DFT results

A (11-20)-oriented surface of tin carbide (SnC) (R-3m) (thickness t = 3.5 Å) was studied in DFT-PBEsol, where its E_vac − EF equals 3.74 eV.
A (0001)-oriented surface of Mg-La compound Mg3La (P63/mmc) (thickness t = 5.2 Å) was studied in sX-LDA, where its E_vac − EF equals 3.40 eV.
A (100) film of C1 Ca1 N1 Ni1 (~9 Å thick, indexed on the ordered crystal's axes, outermost Ca replaced by Pb) was studied in MS-B86bl, where its E_vac − EF equals 3.69 eV.
A (11-20) film of zirconium oxide (Zr3O) (≈11-Å-thick layer) was studied in HISS (remark: doubtful: this k-mesh is coarse for a metal), where its E_vac − EF equals 3.37 eV.
Within DFT-PBEsol, the (10-10) surface of SrMgAl4 (P6/mmm) (12.0 Å film) is found to have an E_vac − EF of 4.11 eV.
The (11-20) surface of La4InGa3 (R-3m) (10.6 Å film) was studied in DFT-r2SCAN (remark: doubtful: the cells may differ in a second way, such as a distortion that only some of them made, so their differences needn't come from the stated change), where its E_vac − EF equals 2.82 eV.
the C1 Cr2 La2 Si2 (100) surface (I4/mmm) (thickness t = 7.9 Å) was studied in DFT-r2SCAN, where its E_vac − EF equals 2.95 eV.
A (100)-oriented surface of La-Ag-Al compound LaAg2Al2 (P4/nmm) (thickness t = 13.2 Å) was studied in DFT-PBEsol, where its E_vac − EF equals 3.87 eV.
Within DFT-PBEsol, the (100) surface of UAsS (I4/mmm) (7.6 Å film) is found to have an E_vac − EF of 4.52 eV.
A (110)-oriented surface of Au-Cu-Zn compound AuCu2Zn (Pmmm) (thickness t = 4.4 Å) was studied in DFT-HSE06 (remark: doubtful), where its E_vac − EF equals 4.55 eV.
Within r2SCAN+SOC, a (100)-oriented surface of Nb-W compound Nb5W2 (I4/mmm) (thickness t = 8.0 Å) is found to have an E_vac − EF of 3.75 eV.
Within DFT-PBEsol, a (100) film of calcium palladium nickel phosphide (CaPdNiP2) (≈8-Å-thick layer) is found to have an E_vac − EF of 3.97 eV.
Within DFT-PBEsol, a (110)-oriented surface of Mn-Fe-Pt-Pd compound MnFe3PtPd (Pmm2) (thickness t = 8.5 Å) (remark: doubtful) is found to have an E_vac − EF of 5.00 eV.
Within SCAN+rVV10, a sheet of I4 O3 W2 (C2/m) (number of layers: 2) is found to have an E_vac − EF of 4.84 eV.
In experiments on CrSi2 (C40, P6222), the work function is 3.9 eV. Within DFT-PBEsol, the hexagonal CrSi2 (0001) surface (thickness t = 6.3 Å) is found to have an E_vac − EF of 4.32 eV.
Within DFT-r2SCAN, a (001)-oriented surface of Fe-Pt compound FePt2 (I41/amd) (thickness t = 5.7 Å) is found to have an E_vac − EF of 5.23 eV.
Within DFT (LDA), the (11-20) surface of ScCu4P2 (R-3m) (5.9 Å film) is found to have an E_vac − EF of 4.78 eV.
A (110)-oriented surface of Cr-Ru compound Cr3Ru (P4/mmm) (thickness t = 8.0 Å) was studied in DFT-r2SCAN (remark: doubtful), where its E_vac − EF equals 4.71 eV.
A (110)-oriented surface of Rh-Ni compound Rh5Ni (P4/mmm) (thickness t = 7.5 Å) was studied in HSE12, where its E_vac − EF equals 5.19 eV.
Within r2SCAN+rVV10, the (101) surface of Sc3PdNi2 (P4/mmm) (12.0 Å film) is found to have an E_vac − EF of 3.59 eV.
Within sX-LDA, the Sb1 Sc2 Te1 (110) surface (P4/mmm) (thickness t = 14.5 Å) is found to have an E_vac − EF of 3.63 eV.
Within DFT-PBEsol, a (100)-oriented surface of manganese gallium germanide (MnGaGe) (I4/mmm) (thickness t = 7.8 Å) is found to have an E_vac − EF of 4.64 eV.
Within DFT-HSE06, a tin atom occupying an arsenic lattice site in a sheet of As1 Co2 Te2 (site fraction 1/7) (remark: doubtful) is found to have an E_vac − EF of 5.16 eV.
Within optB88-vdW, the ordered Hf0.5Ti0.5Ge2 (110) surface (C2/m) (thickness t = 11.8 Å) is found to have an E_vac − EF of 4.31 eV.
The (100) surface of TbNiSb2 (P4/nmm) (4.3 Å film) was studied in PBEsol+SOC, where its E_vac − EF equals 4.07 eV.
Within DFT-PBEsol, a (001)-oriented surface of Pt-Cu compound Pt2Cu (I4/mmm) (thickness t = 5.6 Å) is found to have an E_vac − EF of 5.84 eV.
Within HISS+SOC, a (110)-oriented surface of Ca-Au-Ga compound Ca2AuGa (P4/mmm) (thickness t = 7.6 Å) is found to have an E_vac − EF of 3.30 eV.
A (110)-oriented surface of Nb-W-Mo compound Nb4W3Mo4 (C2/m) (thickness t = 13.3 Å) was studied in DFT-r2SCAN, where its E_vac − EF equals 4.26 eV.
A neutral copper monovacancy in a sheet of Cu1 Ge1 O3 (simulation box of 30 atoms) was studied in r2SCAN+rVV10 (remark: not the ground state; doubtful), where its E_vac − EF equals 7.08 eV.
Within DFT-r2SCAN, a (001) film of Ta-Mo compound Ta5Mo2 (approx. thickness: 14 Å, orientation: {310} (parent cubic basis), substitution: Hf for outermost Ta) is found to have an E_vac − EF of 3.40 eV.
Within r2SCAN+SOC, a (110)-oriented surface of Sr-Mg-La compound Sr4Mg5La (P4/mmm) (thickness t = 11.5 Å) is found to have an E_vac − EF of 2.82 eV.
Within optB88-vdW, a (100)-oriented surface of lanthanum tantalum germanide (LaTaGe) (P4/nmm) (thickness t = 10.1 Å) is found to have an E_vac − EF of 2.87 eV.